Calculated properties

ZrS2 (P42/nmc)
functional: DFT (r2SCAN)
cell volume per atom: 20.8 Å^3/atom

MoW2O9 (Cmmm), uniaxial [001] strain of +3%
functional: DFT-PBE
cell volume per atom: 15.7 Å^3/atom